Computed values

r²SCAN+U run on monoclinic Li4MnV3(PO4)4 (Pm, monoclinic) finished: mean Bader basin volume (Li) = 3.1 Å³, mean Bader basin volume (Mn) = 10.3 Å³, mean Bader basin volume (V) = 10.8 Å³, mean Bader basin volume (P) = 2.8 Å³, mean Bader basin volume (O) = 14.3 Å³
r²SCAN+U run on Sr3Fe2O5 (Cmmm) finished: density = 5.32 g/cm³
r2SCAN meta-GGA run on Pd4AuSe8 (F-43m) finished: volume = 22.8 Å³ per atom
r2SCAN meta-GGA run on tetragonal RbKUO4 (I4mm, tetragonal) finished: energy above hull = 4 meV/atom, cohesive energy = 5.48 eV/atom, density = 5.50 g/cm³, formation energy with spin-orbit coupling = -2.875 eV/atom
r2SCAN meta-GGA run on Zr3Fe2 (P4/mmm) (remark: metallic, and in good metals electrons carry most of the heat) finished: bulk over shear modulus = 2.59, longitudinal sound speed = 4.79 km/s, transverse sound speed = 2.42 km/s, mean sound speed = 2.71 km/s, Debye temperature = 310 K, minimum lattice thermal conductivity = 0.79 W/(m K)
r2SCAN meta-GGA run on tetragonal Mg2NbGa4 (I4/mmm, tetragonal) finished: field gradient Vzz (Mg) = -1.82 ×10²¹ V/m², field gradient's asymmetry (Mg) = 0.57, quadrupole coupling size (Mg) = 8.76 MHz, highest NQR line (Mg) = 2.49 MHz, field gradient Vzz (Nb) = 1.57 ×10²¹ V/m², field gradient's asymmetry (Nb) = 0.00
r2SCAN meta-GGA run on orthorhombic Pd6Ag5Al (Cmmm, orthorhombic) finished: states at the Fermi level = 0.20 per eV per atom
r²SCAN+rVV10 run on C18H13Cl2NO2 (P-1) finished: volume = 10.5 Å³ per atom
r2SCAN meta-GGA run on orthorhombic Sc6AgAl5 (Cmmm, orthorhombic) finished: mean Bader basin volume (Sc) = 12.6 Å³, mean Bader basin volume (Ag) = 26.0 Å³, mean Bader basin volume (Al) = 26.5 Å³
r2SCAN meta-GGA run on monoclinic CaGaNbO5 (C2/c, monoclinic) finished: hole mass (at 6° from [101]) = 1.8 m_e, hole mass (at 12° from [10−1]) = 3.6 m_e, hole mass (along b) = 6.7 m_e
r²SCAN+U run on CoFe2(PO4)3 (R-3c) finished: distance to the next valence band of its spin = 0.00 eV
r2SCAN meta-GGA run on half-Heusler MgPdSb finished: mean Bader basin volume (Mg) = 6.3 Å³, mean Bader basin volume (Pd) = 25.6 Å³, mean Bader basin volume (Sb) = 30.4 Å³
r2SCAN meta-GGA run on orthorhombic KLuZnS3 (Cmcm, orthorhombic) finished: theoretical band gap = 3.10 eV
r2SCAN meta-GGA run on monoclinic Pd8CuP2 (C2/m, monoclinic) finished: states at the Fermi level = 0.42 per eV per atom
r²SCAN+rVV10 run on orthorhombic C4H8Cl4O2Te (Cmcm, orthorhombic) finished: mean Bader basin volume (C) = 7.6 Å³, mean Bader basin volume (H) = 6.0 Å³, mean Bader basin volume (O) = 12.9 Å³, mean Bader basin volume (Te) = 18.3 Å³, mean Bader basin volume (Cl) = 30.9 Å³
r2SCAN meta-GGA run on rhombohedral ScCu4ZnAl2 (R-3m, rhombohedral) finished: quadrupole coupling size (Zn) = 0.216 MHz, highest NQR line (Zn) = 0.065 MHz, field gradient Vzz (Al) = 1.73 ×10²¹ V/m², field gradient's asymmetry (Al) = 0.00, quadrupole coupling size (Al) = 6.12 MHz, highest NQR line (Al) = 1.84 MHz